compound; symmetry; case; theory; result
CNb; Fm-3m; constrained to the HfC lattice; DFT-PBEsol; "N(E) within ~0.2 eV of EF 0.408 states/eV per atom; Fermi-surface average of vF 7.479 10⁵ m/s"
Hg2S2SeZn; P3m1; -; DFT-PBE; wavenumber of the lowest-lying optical phonon at the Brillouin zone centre (negative if imaginary) 23.66 cm-1